Crystal	Symmetry	Theory	Average distance from Sc to its 4 nearest neighbors [Å]
ScAl₂N₃	Cmc2₁	PBEsol	2.110
InSc₃Al₂N₆	Cm	PBE	2.104
ordered Ga₀.₂₅Sc₀.₂₅In₀.₅N	P1	PBE	2.107
GaScO₃	Cm	PBEsol	2.026